compound	symmetry	system	method	remark	result	lab value
In4AlP3Sb2(010)	Cm, #8	6.4 Å slab	GGA-PBEsol	-	surface energy 0.6 J/m2	-
BaSr	Cmmm	(010) surface, 16.8 Å film	revPBE+D3(BJ)	doubtful: it includes the strain energy of another functional's geometry	surface energy 0.5 J/m2	-
α-Zr(10-10)	-	16.5 Å slab	GGA-PBE	doubtful: it includes the strain energy of another functional's geometry	surface energy 1.6 J/m2	Zr (α (hcp), P63/mmc): mean surface energy 1.9 J/m²
Cd5SeTe4	Cm, #8	Cd-site Mn (site 1 of 5), on 1 of 15 sublattice sites	GGA-PBEsol	-	net spin moment of the cell 5 μB; largest spin moment on one atom 4.181 μB	-
GeFe2O4	Fd-3m, #227	neutral O monovacancy, simulation box of 28 atoms	GGA-PBEsol	-	largest shift of a host atom 0.305 Å	-
rock-salt ZnO(001)	-	10.7 Å slab	PBE+D3(BJ)	-	electron affinity 4.4 eV	ZnO (P63mc): electron affinity 4.3 eV
hexagonal LaCl3	P63/m	(0001) surface, 8.7 Å film	r²SCAN	-	electron affinity 3.1 eV	-
PtNiTe2(10-10)	P-3m1, #164	7.2 Å slab	MACE-MPA-0 (machine-learned potential)	-	surface energy 0.3 J/m2	-
GaBP2	P-4m2, #115	Ga-site Zn, on 1 of 8 sublattice sites	rev-vdW-DF2	-	computed gap between filled and empty levels 0.000 eV	-
SnPS3	R-3, #148	atomically thin sheet, number of layers: 2	rev-vdW-DF2	-	cleavage energy 0.3 J/m2	-
Mg14HfSn	Amm2	neutral Mg vacancy (site 5 of 7), 32-atom cell, from the pure elements	LDA	doubtful: it includes the strain energy of another functional's geometry	defect formation energy 1.2 eV	-
MoNi	-	film with its surfaces parallel to the (101) planes, parent-cubic {111} orientation, thickness of about 11 Å, with replacement of the outermost nickel by silver	GGA-PBEsol	-	computed band gap 0.0 eV	-